crystal, symmetry, case, functional, remark, result
wurtzite AlN, P63mc, "Sr on Al's site, net spin 2 μB at charge +1 and 1 μB at charge 0", DD-r2SCAN + one-dimensional multiphonon theory with HSE06 coupling, "from an extrapolated curve; such values missed their lab check badly, and real capture can be far faster", direct multiphonon capture cross-section at 300 K (hole capture at charge 0) 1.7e-15 cm²
2-atom Ta cluster on TiN(111) terminated by a complete NH layer at the positions of the next N layer, -, "lowest energy found, reactions with the surface allowed", r2SCAN+rVV10, "this method missed its lab check; it reacts with the surface, and a lower structure may well be missing; an idealized termination", binding energy per atom against isolated adatoms (positive if bound) 0.07 eV; energy per atom relative to the bulk metal -0.12 eV
gaseous SnMe2Cl2, -, name: dichlorodimethyltin, G0W0@ωB97X-D3(BJ)//ωB97X-D3(BJ), not checked against measurements, "binding energy of occupied level 8 (counted from the highest, with levels of like energy grouped) 23.0 eV; binding energy of occupied level 9 (counted from the highest, with levels of like energy grouped) 24.2 eV; binding energy of occupied level 10 (counted from the highest, with levels of like energy grouped) 24.7 eV"
polar orthorhombic (Pca21) HfO2 with Si on 6.25% of the cation sites and Sn on 6.25% of the cation sites, -, "relaxed lattice parameters and positions (zero stress), one Hf28Si2Sn2O64 SQS, no configurational averaging", r2SCAN, the polar phase is strongly distorted, mean static permittivity (at fixed strain) 26.3; static permittivity along the long axis a (at fixed strain) 17.2; static permittivity along b (at fixed strain) 26.7; static permittivity along the polar axis c (at fixed strain) 34.8